DFT results

## Ru4IrCoSi2 (ruthenium iridium cobalt silicide) in P-4m2
DFT (r2SCAN) results
remark: doubtful
m_L (most magnetic element): 0.067 μB

## Ir-Ag-Ni-Al compound IrAgNi2Al4 in I4mm
r²SCAN-L results
N(E) within ~0.2 eV of E_F: 0.433 states/eV per atom

## Bi2Si3Se9 in P63/m
r²SCAN+D3(BJ) results
volume: 30.4 A^3/atom

## Ti-Cu-Al compound Ti5Cu6Al in Immm
CHGNet 0.3.0 (machine-learned potential) results
volume: 14.2 A^3/atom

## Zr2TaMn3 in P4/mmm, +1.6% uniaxial strain along [001]
optPBE-vdW results
volume: 15.7 A^3/atom

## Ge2Bi2Se5, atomically thin sheet
DFT (r2SCAN) results
calculated band gap: 0.88 eV

## La3Ni2O6 (lanthanum nickel oxide) in I4/mmm
DFT (r2SCAN) results
N(E) within ~0.4 eV of E_F: 0.191 states/eV per atom

## Ca2NiO3F in P4/nmm, on the lattice of Sr2NiO3F
DFT (PBEsol) results
magnetic moment per atom: 0.14 Bohr magnetons per atom

## Sc-Co-Ga compound Sc5Co4Ga in P4/mmm, +1.6% uniaxial strain along [100]
DFT (PBEsol) results
lattice parameter c: 15.73 Å
mass density: 5.732 g/cm3
mean NN distance: 2.685 Å
minimum distance from Sc to its nearest neighbors: 2.648 Å
d_max from Sc to its first coordination shell: 3.158 Å
⟨ε_⊥⟩: -0.529 %

## TaOsAgO6 in P312
optB88-vdW results
magnetic moment per atom: 0.16 Bohr magnetons per atom

## SrCu4Ge3 (strontium copper germanide) in P4/mmm
hybrid DFT (HSE06) results
formation enthalpy: -0.18 eV atom⁻¹

## RbCd4P2Sb in R-3m
PET-OMat-S (machine-learned potential) results
elastic tensor component C44: 12.92 GPa
Poisson's ratio ν_H in the Hill approximation: 0.282
longitudinal wave velocity of the polycrystalline aggregate: 3.249 km/s
shear sound speed (polycrystalline): 1.790 km/s
Debye temperature Θ_D from the average sound velocity: 194.5 K

## La4PtO8 (lanthanum platinum oxide) in Cmmm
DFT (r2SCAN) results
effective mass of electrons: 0.60 m_0

## Yb4Sb2O in I4/mmm, on the lattice of Eu4Sb2O
DFT (PBEsol) results
mean NN distance: 2.703 Å
mean first-shell distance at the Yb site: 2.456 Å

## WNbRe2Te8 (tungsten niobium rhenium telluride) in Imm2
rev-vdW-DF2 results
remark: doubtful: the average over energy may be far from the value at the Fermi level itself, and can even change the other way
N(E) within ~0.4 eV of E_F: 0.609 states/eV per atom

## 6H-Ba4Ta2O9 in P6_3/m, -2.4% uniaxial strain along [1-100]
hybrid DFT (HSE06) results
calculated minimum direct band gap: 5.564 eV